First-principles data

dried a-SiO2 with strained, exposed Si atoms and 1.4 free OH groups per nm², C atom (bonded to 3 H and C; 1.8 Å below the adsorbate-free surface's top heavy atom) of intact adsorbed Hf(MeCp)2Me(OMe), coverage 0.69 per nm² by HSE06 ΔSCF on r²SCAN+rVV10 geometries (remark: its lab check passed, but had no case like this; one small patch, and a learned potential made the glass; the surface is metastable, as it has a lower form) → C 1s binding energy (referenced to the vacuum level of the adsorbate-free surface, calibrated to one measured line) 289.83 eV